Computed values

Compound & Case & Theory & Remark & Result \\
\hline
gas-phase reaction BCl2(acac) → BCl2 + acac & acac: acetylacetonato & a collision-limit estimate on ωB97M(2)//PBE0-D3(BJ) & not checked against measurements & log10 of an upper bound on the high-pressure rate constant in s⁻¹ (200 °C) -41.3; log10 of an upper bound on the high-pressure rate constant in s⁻¹ (300 °C) -30.4; log10 of an upper bound on the high-pressure rate constant in s⁻¹ (400 °C) -22.8 \\
the gas-phase reaction InH2F → InHF + H & - & a collision-limit estimate on r2SCAN-D4//PBE0-D3(BJ) & not checked against measurements & log10 of an upper bound on the high-pressure rate constant in s⁻¹ (200 °C) -13.8; log10 of an upper bound on the high-pressure rate constant in s⁻¹ (300 °C) -8.4; log10 of an upper bound on the high-pressure rate constant in s⁻¹ (400 °C) -4.7 \\
gas-phase reaction TaF4Cl → TaF4 + Cl & - & a collision-limit estimate on PBE0-D3(BJ) & not checked against measurements & log10 of an upper bound on the high-pressure rate constant in s⁻¹ (200 °C) -28.4; log10 of an upper bound on the high-pressure rate constant in s⁻¹ (300 °C) -20.5; log10 of an upper bound on the high-pressure rate constant in s⁻¹ (400 °C) -14.9 \\
gas-phase reaction Ru(iPr-amd)3 → Ru(iPr-amd)2 + iPr-amd & iPr-amd: N,N'-diisopropylacetamidinato & a collision-limit estimate on r2SCAN-D4//PBE0-D3(BJ) & not checked against measurements & log10 of an upper bound on the high-pressure rate constant in s⁻¹ (200 °C) -10.1; log10 of an upper bound on the high-pressure rate constant in s⁻¹ (300 °C) -4.3; log10 of an upper bound on the high-pressure rate constant in s⁻¹ (400 °C) -0.3 \\
gas-phase reaction CoCl2(tmeda) → CoCl2 + tmeda & tmeda: tetramethylethylenediamine & a collision-limit estimate on PBE0-D3(BJ) & not checked against measurements & log10 of an upper bound on the high-pressure rate constant in s⁻¹ (200 °C) -4.5; log10 of an upper bound on the high-pressure rate constant in s⁻¹ (300 °C) -0.5; log10 of an upper bound on the high-pressure rate constant in s⁻¹ (400 °C) 2.3 \\
gas-phase reaction PbMe → Pb + Me & - & a collision-limit estimate on CCSD(T)//PBE0-D3(BJ) & not checked against measurements; spin-orbit coupling is treated only roughly & log10 of an upper bound on the high-pressure rate constant in s⁻¹ (200 °C) -0.4; log10 of an upper bound on the high-pressure rate constant in s⁻¹ (300 °C) 2.3; log10 of an upper bound on the high-pressure rate constant in s⁻¹ (400 °C) 4.2 \\
the gas-phase reaction BH2(SiH3) → BH(SiH3) + H & - & a collision-limit estimate on ωB97M(2)//PBE0-D3(BJ) & not checked against measurements & log10 of an upper bound on the high-pressure rate constant in s⁻¹ (200 °C) -30.2; log10 of an upper bound on the high-pressure rate constant in s⁻¹ (300 °C) -22.0; log10 of an upper bound on the high-pressure rate constant in s⁻¹ (400 °C) -16.2 \\
the gas-phase reaction MoOCl4 → MoCl4 + O & - & a collision-limit estimate on CCSD(T)//PBE0-D3(BJ) & not checked against measurements & log10 of an upper bound on the high-pressure rate constant in s⁻¹ (200 °C) -32.8; log10 of an upper bound on the high-pressure rate constant in s⁻¹ (300 °C) -24.0; log10 of an upper bound on the high-pressure rate constant in s⁻¹ (400 °C) -17.9 \\
gas-phase reaction SnMe3F → SnMe3 + F & - & a collision-limit estimate on ωB97M(2)//PBE0-D3(BJ) & not checked against measurements & log10 of an upper bound on the high-pressure rate constant in s⁻¹ (200 °C) -40.3; log10 of an upper bound on the high-pressure rate constant in s⁻¹ (300 °C) -30.3; log10 of an upper bound on the high-pressure rate constant in s⁻¹ (400 °C) -23.2 \\
gas-phase reaction AlMe2Cl(PH3) → AlMe2Cl + PH3 & - & a collision-limit estimate on CCSD(T)//PBE0-D3(BJ) & not checked against measurements; at the collision or kT/h limit & log10 of an upper bound on the high-pressure rate constant in s⁻¹ (400 °C) 13.1 \\
the gas-phase reaction Fe(dmbd)(CO)3 → Fe(CO)3 + dmbd & dmbd: 2,3-dimethylbutadiene & a collision-limit estimate on ωB97M-V//PBE0-D3(BJ) & not checked against measurements; unsure, as CCSD(T) disagrees & log10 of an upper bound on the high-pressure rate constant in s⁻¹ (200 °C) -4.8; log10 of an upper bound on the high-pressure rate constant in s⁻¹ (300 °C) -0.3; log10 of an upper bound on the high-pressure rate constant in s⁻¹ (400 °C) 2.9 \\
the gas-phase reaction GeF3(OH) → GeF3 + OH & - & a collision-limit estimate on ωB97M-V//PBE0-D3(BJ) & not checked against measurements & log10 of an upper bound on the high-pressure rate constant in s⁻¹ (200 °C) -29.2; log10 of an upper bound on the high-pressure rate constant in s⁻¹ (300 °C) -21.0; log10 of an upper bound on the high-pressure rate constant in s⁻¹ (400 °C) -15.3 \\
gas-phase reaction [GaH2Br]2 → 2 GaH2Br & - & a collision-limit estimate on ωB97M-V//PBE0-D3(BJ) & not checked against measurements & log10 of an upper bound on the high-pressure rate constant in s⁻¹ (200 °C) 7.0; log10 of an upper bound on the high-pressure rate constant in s⁻¹ (300 °C) 8.9; log10 of an upper bound on the high-pressure rate constant in s⁻¹ (400 °C) 10.2 \\
gas-phase reaction WCl(OH)5 → WCl(OH)4 + OH & - & a collision-limit estimate on PBE0-D3(BJ) & not checked against measurements & log10 of an upper bound on the high-pressure rate constant in s⁻¹ (200 °C) -15.1; log10 of an upper bound on the high-pressure rate constant in s⁻¹ (300 °C) -9.3; log10 of an upper bound on the high-pressure rate constant in s⁻¹ (400 °C) -5.2 \\
the gas-phase reaction Hf(MeCp)2Me(OMe) → Hf(MeCp)2(OMe) + Me & - & a collision-limit estimate on PBE0-D3(BJ) & not checked against measurements & log10 of an upper bound on the high-pressure rate constant in s⁻¹ (200 °C) -10.3; log10 of an upper bound on the high-pressure rate constant in s⁻¹ (300 °C) -5.3; log10 of an upper bound on the high-pressure rate constant in s⁻¹ (400 °C) -1.8 \\
gas-phase reaction [ZnH(OtBu)]2 → 2 ZnH(OtBu) & - & a collision-limit estimate on ωB97M-V//PBE0-D3(BJ) & not checked against measurements & log10 of an upper bound on the high-pressure rate constant in s⁻¹ (200 °C) 0.4; log10 of an upper bound on the high-pressure rate constant in s⁻¹ (300 °C) 3.7; log10 of an upper bound on the high-pressure rate constant in s⁻¹ (400 °C) 6.0 \\
the gas-phase reaction CdBr2 → CdBr + Br & - & a collision-limit estimate on ωB97M(2)//PBE0-D3(BJ) & not checked against measurements & log10 of an upper bound on the high-pressure rate constant in s⁻¹ (200 °C) -20.0; log10 of an upper bound on the high-pressure rate constant in s⁻¹ (300 °C) -13.5; log10 of an upper bound on the high-pressure rate constant in s⁻¹ (400 °C) -8.9 \\
gas-phase reaction AlMeCl2 → AlMeCl + Cl & - & a collision-limit estimate on PBE0-D3(BJ) & not checked against measurements & log10 of an upper bound on the high-pressure rate constant in s⁻¹ (200 °C) -36.3; log10 of an upper bound on the high-pressure rate constant in s⁻¹ (300 °C) -27.0; log10 of an upper bound on the high-pressure rate constant in s⁻¹ (400 °C) -20.5 \\
gas-phase reaction MoCl5(NH2) → MoCl5 + NH2 & - & a collision-limit estimate on ωB97M-V//PBE0-D3(BJ) & not checked against measurements; unsure, as CCSD(T) disagrees & log10 of an upper bound on the high-pressure rate constant in s⁻¹ (200 °C) 4.6; log10 of an upper bound on the high-pressure rate constant in s⁻¹ (300 °C) 7.0; log10 of an upper bound on the high-pressure rate constant in s⁻¹ (400 °C) 8.6 \\
gas-phase reaction Bi(SiH3)Cl2 → BiCl2 + SiH3 & - & a collision-limit estimate on ωB97M-V//PBE0-D3(BJ) & not checked against measurements & log10 of an upper bound on the high-pressure rate constant in s⁻¹ (200 °C) -4.0; log10 of an upper bound on the high-pressure rate constant in s⁻¹ (300 °C) -0.2; log10 of an upper bound on the high-pressure rate constant in s⁻¹ (400 °C) 2.5 \\
the gas-phase reaction GaH(NMe2)2 → Ga(NMe2)2 + H & - & a collision-limit estimate on PBE0-D3(BJ) & not checked against measurements & log10 of an upper bound on the high-pressure rate constant in s⁻¹ (200 °C) -19.6; log10 of an upper bound on the high-pressure rate constant in s⁻¹ (300 °C) -13.2; log10 of an upper bound on the high-pressure rate constant in s⁻¹ (400 °C) -8.8 \\
gas-phase reaction Zr(NMe2)2(OiPr)2 → Zr(NMe2)(OiPr)2 + NMe2 & - & a collision-limit estimate on PBE0-D3(BJ) & not checked against measurements & log10 of an upper bound on the high-pressure rate constant in s⁻¹ (200 °C) -18.2; log10 of an upper bound on the high-pressure rate constant in s⁻¹ (300 °C) -11.5; log10 of an upper bound on the high-pressure rate constant in s⁻¹ (400 °C) -6.9 \\
gas-phase reaction TeMe(SiH3) → TeMe + SiH3 & - & a collision-limit estimate on r2SCAN-D4//PBE0-D3(BJ) & not checked against measurements; spin-orbit coupling is treated only roughly & log10 of an upper bound on the high-pressure rate constant in s⁻¹ (200 °C) -9.3; log10 of an upper bound on the high-pressure rate constant in s⁻¹ (300 °C) -4.6; log10 of an upper bound on the high-pressure rate constant in s⁻¹ (400 °C) -1.4 \\
gas-phase reaction Rh(iPr-amd)(C2H4)2 → Rh(iPr-amd)(C2H4) + C2H4 & iPr-amd: N,N'-diisopropylacetamidinato & a collision-limit estimate on ωB97M-V//PBE0-D3(BJ) & not checked against measurements & log10 of an upper bound on the high-pressure rate constant in s⁻¹ (200 °C) 4.2; log10 of an upper bound on the high-pressure rate constant in s⁻¹ (300 °C) 6.8; log10 of an upper bound on the high-pressure rate constant in s⁻¹ (400 °C) 8.6 \\